r²SCAN+rVV10 run on bare Rh(111), Cu atom (in C5H7CuO2; bonded to 2 O, and to 3 Rh of the surface) of the adsorbed product of the step Cu(acac)2 → Cu(acac)* + acac*, coverage 1.01 per nm² (remark: the product may have lower forms) finished: shortest bond length Cu-O = 2.01 Å, longest bond length Cu-O = 2.02 Å, shortest bond length Cu-Rh (to the surface) = 2.47 Å, longest bond length Cu-Rh (to the surface) = 2.61 Å, height above the adsorbate-free surface's top heavy atom = 2.0 Å